- TlCoScCl6 in C2: r²SCAN+U+rVV10 shifted to the HSE06 gap refractive index at long wavelengths 1.85, electronic permittivity 3.43, refractive index at 589 nm 1.90, birefringence at long wavelengths 0.010, birefringence at 589 nm 0.012, Abbe number 26
- BaCl6KSc in P-31c: r²SCAN+rVV10 shifted to the HSE06 gap refractive index at long wavelengths 1.67, electronic permittivity 2.79, refractive index at 589 nm 1.69, birefringence at long wavelengths 0.028, birefringence at 589 nm 0.029, Abbe number 37
- GaSb3(PO4)6 in R3: r²SCAN shifted to the HSE06 gap refractive index at long wavelengths 1.64, electronic permittivity 2.71, refractive index at 589 nm 1.66, birefringence at long wavelengths 0.001, birefringence at 589 nm 0.002, Abbe number 56
- huntite-type Al3B4O12Yb: r²SCAN shifted to the HSE06 gap refractive index at long wavelengths 1.68, electronic permittivity 2.81, refractive index at 589 nm 1.69, birefringence at long wavelengths 0.074, birefringence at 589 nm 0.083, Abbe number 50
- Ca2La2MgO12Ti3 in P2_1/c: r²SCAN shifted to the HSE06 gap refractive index at long wavelengths 2.19, electronic permittivity 4.79, refractive index at 589 nm 2.26, birefringence at long wavelengths 0.044, birefringence at 589 nm 0.047, Abbe number 22
- F6LiRb2V in Fm-3m: r²SCAN+U shifted to the HSE06 gap refractive index at long wavelengths 1.50, electronic permittivity 2.26, refractive index at 589 nm 1.51, Abbe number 81, onset of direct absorption at 1 per μm 3.73 eV, calculated onset above band gap 0.14 eV
- CaMgSn in P21/m: r²SCAN shifted to the HSE06 gap refractive index at long wavelengths 4.29, electronic permittivity 18.4, refractive index at 589 nm 4.99, birefringence at long wavelengths 0.268, birefringence at 589 nm 0.342, onset of direct absorption at 1 per μm 0.97 eV
- C8H17N5O2 in P-1: r²SCAN+rVV10 shifted to the HSE06 gap refractive index at long wavelengths 1.65, electronic permittivity 2.73, refractive index at 589 nm 1.68, birefringence at long wavelengths 0.241, birefringence at 589 nm 0.268, Abbe number 38
- PaRb3Te8U3 in R-3m: r²SCAN+rVV10 shifted to the HSE06 gap refractive index at long wavelengths 2.65, electronic permittivity 7.03, refractive index at 589 nm 2.22, birefringence at long wavelengths 0.605, birefringence at 589 nm 0.397, onset of direct absorption at 1 per μm 1.12 eV
- Ba2Pa2O7 in Imma: r²SCAN shifted to the HSE06 gap refractive index at long wavelengths 1.92, electronic permittivity 3.69, refractive index at 589 nm 1.95, birefringence at long wavelengths 0.022, birefringence at 589 nm 0.024, Abbe number 41
- CaIr2P2 in P3_221: r²SCAN shifted to the HSE06 gap refractive index at long wavelengths 5.05, electronic permittivity 25.5, refractive index at 589 nm 4.00, birefringence at long wavelengths 0.467, birefringence at 589 nm 0.539, onset of direct absorption at 1 per μm 0.72 eV
- TlCa2AcSe4 in P2/m: r²SCAN+rVV10 shifted to the HSE06 gap refractive index at long wavelengths 2.48, electronic permittivity 6.17, refractive index at 589 nm 2.67, birefringence at long wavelengths 0.052, birefringence at 589 nm 0.070, onset of direct absorption at 1 per μm 2.95 eV